Computed values

PtSi4 (#125), -1.5% uniaxial strain along [100] by DFT (PBE) => strain-induced change in total energy 1.428 meV/atom, uniaxial stress (+ tensile, − compressive) -1.894 GPa
zinc-blende BeS by PET-OMAD-S (machine-learned potential) => longitudinal sound speed in the polycrystalline material 8.552 km/s, polycrystalline transverse sound velocity 5.098 km/s, elastic Debye temperature θ_D 694.4 K